DFT results

When K2NaTlZn6O8 (P2_1) (temperature: 400) is calculated with r2SCAN, the largest principal value of the r2SCAN BTE lattice thermal conductivity tensor at 400 K is 1.20 W m-1 K-1, the Tr(κ_L)/3 of the isotopically pure material at 400 K (BTE, r2SCAN functional) is 0.98 W m-1 K-1, the proportion of heat-carrying phonon scattering due to four-phonon interactions in an r2SCAN BTE calculation at 400 K is 14.4 %, the mean free path above which phonons carry half of the heat at 400 K (Boltzmann transport, r²SCAN) is 5.9 nm, the r2SCAN-BTE κ_l ∥ a at 400 K is 0.79 W m-1 K-1 and the r2SCAN lattice thermal conductivity κ_L in the b direction at 400 K from the phonon Boltzmann equation is 0.97 W m-1 K-1.